We ran HSE06 ΔSCF on an N atom (bonded to 3 Si at 1.73 to 1.88 Å; 1.9 Å from the defect's centre; 0.9 Å into the 4H-SiC from the interface) at a Si dangling bond (backed by two C and one N) (charge -1; 0.4 Å into the 4H-SiC from the interface) in a stack of nitrided SiO$_2$/4H-SiC(11$\bar{2}$0) (remark: atoms' shifts narrowly missed their lab check; one small model of the interface) and found that its ΔBE (N 1s, same atom, with defect minus without) is -1.24 eV.

We ran PBEsol ΔSCF on r2SCAN geometries on the nitrogen self-interstitial in BN (boron nitride) (#216) (charge -1, atom: N with 1 N at 1.31 Å and 2 B at 1.39 Å, part of the defect) (remark: such values missed their lab check) and found that its ΔBE(N 1s) vs. defect-free bulk is -3.02 eV.